Compound  Space group  System  Theory  Remark  Result
titanite-type CaAlTaO5  -  -  r2SCAN meta-GGA  -  electron polaron effective mass 3.5 m0
Ca2Ir2Al3  C2/m  -  r2SCAN meta-GGA  -  abs(CQ) for Ir 529 MHz; highest Ir NQR frequency 270 MHz
KMnOsO6  P312  189Os Mössbauer spectrum  r2SCAN meta-GGA  -  quadrupole coupling eQV_zz at the Os site -20.66 mm/s; osmium electric field gradient (Vzz) -29.0 ×10²¹ V/m²; osmium electric field gradient (EFG) asymmetry parameter 0.26
non-crystalline O-Si-N (36.4 at.% Si and 18.2 at.% N, balance O)  -  substitutional chlorine impurity at the nitrogen site  HSE06 hybrid DFT  this method failed its lab check in oxides; a learned potential made the glass; HSE06 spreads holes too much in silica; the carrier often lies away from the defect  SD of the (+2/+1) level above EV over sites 0.68 eV; SD of the (+1/0) level above EV over sites 0.64 eV; SD of the (+2/0) level above EV over sites 0.57 eV